Computed values

Q: What does r²SCAN give for the (110) surface of Y4TaN5 (space group I4) (21.1 Å film)?
A: The mean distance to the nearest neighbour is 2.219 Å, the distance between the film's outermost nuclei is 20.01 Å and the shortest distance between two atoms is 1.985 Å.

Task: estimate the vdW-DF2 result for the (100) surface of BeZnSn2As4 (space group I-42m) (14.4 Å film) (remark: doubtful: it includes the strain energy of another functional's geometry).
Answer: surface energy 0.7 J/m2

Q: What does r²SCAN give for N_O (site 1 of 4) in orthorhombic ordered Mg0.25Zn0.75O (space group Pmc2_1, no. 26) (6.25% N doping)?
A: The net spin moment of the cell is 1 μB and the largest spin moment on one atom is 0.636 μB.

Q: What does SCAN+rVV10 give for the (101) surface of Hf8Sn (space group I4/mmm) (7.8 Å film)?
A: The work function is 3.6 eV.

Task: estimate the r2SCAN+D3(BJ) result for a sheet of SnPt3S2Se6 (space group Pm) (2 layers) (remark: doubtful).
Answer: ionization energy 5.9 eV

Q: What does LDA give for the (100) surface of SrAu2ZnSn (space group I-4m2) (6.6 Å film) (remark: doubtful: it includes the strain energy of another functional's geometry)?
A: The surface energy is 1.1 J/m2.

Q: What does r²SCAN give for a (10-10) film of LaRuZn (about 12 Å thick (on the ordered crystal's own axes))?
A: The density of states within about 0.2 eV of the Fermi level is 0.494 states/eV per atom.

Q: What does PBEsol give for Sb_Si in wurtzite-stannite ZnCu2SiS4 (1 out of 4)?
A: The substitution energy is 2.5 eV.

Q: What does PBEsol give for V_Ag⁰ in trigonal Zn2Ag2Sr3P4 (space group P-3m1, no. 164) (33-atom supercell, elemental reference states)?
A: The formation energy is 0.5 eV.

Task: estimate the mBEEF result for Ti2NiB2 (space group P4/mbm).
Answer: density of states within about 0.4 eV of the Fermi level 0.543 states/eV per atom

Q: What does r²SCAN give for AuAsO4 (space group C2/c)?
A: The bulk modulus is 28 GPa.

Task: estimate the MACE-MPA-0 (machine-learned potential) result for trigonal ordered Al0.5In0.5GaO3 (space group P3_1, no. 144).
Answer: shear modulus (Hill average) 26.45 GPa, Young's modulus (Hill average) 69.13 GPa, highest zone-centre vibration of the computed cell 729.1 cm⁻¹, energy of mixing from InGaO3 and AlGaO3 in the P61 structure 23.58 meV/atom, Poisson's ratio (Hill average) 0.307 and longitudinal speed of sound in a polycrystal 4.750 km/s

Task: estimate the r²SCAN result for the hexagonal Ag3Pd2Mg3 (10-10) surface (space group P-62m, no. 189) (18.8 Å slab).
Answer: density of states within about 0.2 eV of the Fermi level 0.317 states/eV per atom

Task: estimate the HSEsol result for rhombohedral Ni3ZrS3 (space group R-3, no. 148) (remark: doubtful: the cells may be in different spin or electronic states, so their differences needn't come from the stated change).
Answer: largest spin moment on one atom 0.601 μB

Task: estimate the rVV10 result for a sheet of TiSn2TaS8 (space group P2/m) (3 layers) (remark: doubtful: the cells may differ in a second way, such as a distortion that only some of them made, so their differences needn't come from the stated change).
Answer: density of states within about 0.2 eV of the Fermi level 0.201 states/eV per atom

Task: estimate the MACE-MPA-0 (machine-learned potential) result for the triclinic MoNb3Ta (100) surface (space group P-1, no. 2) (10.3 Å slab).
Answer: surface energy 2.4 J/m2

Q: What does r2SCAN+rVV10 give for the (100) surface of NbCoP (space group Pnma) (9.1 Å film)?
A: The density of states within about 0.2 eV of the Fermi level is 0.842 states/eV per atom.

Task: estimate the GAM result for InGaSe2 (space group P4/mmm) (remark: doubtful).
Answer: energy of mixing from InSe and GaSe in the Fm-3m structure 3.075 meV/atom

Q: What does MS-B86bl give for a sheet of Ni3IrSe8?
A: The density of states within about 0.4 eV of the Fermi level is 0.450 states/eV per atom.

Q: What does MS-B86bl give for tetragonal Al2Ir2La (space group P4/nmm, no. 129) (remark: doubtful: it includes the strain energy of another functional's geometry)?
A: The formation energy is -0.8 eV/atom.

Q: What does PBEsol give for CoNi4 (space group R-3m)?
A: The transverse speed of sound in a polycrystal is 3.482 km/s and the elastic Debye temperature is 530.1 K.

Q: What does PBEsol give for Pb_Al in rhombohedral ordered Ga0.5Al0.5O (space group R-3m, no. 166) (25% Pb doping)?
A: The density of states within about 0.4 eV of the Fermi level is 0.136 states/eV per atom.

Task: estimate the r²SCAN result for Ca2Ni (space group Cmcm).
Answer: lattice constant a 4.236 Å, lattice constant b 19.95 Å, lattice constant c 4.024 Å, density 2.713 g/cm³, mean distance to the nearest neighbour 2.778 Å and shortest distance between two atoms 2.295 Å

Task: estimate the HSE06 result for the tetragonal Al3FeSc4 (110) surface (space group P4/mmm, no. 123) (9.1 Å slab).
Answer: calculated band gap 0.0 eV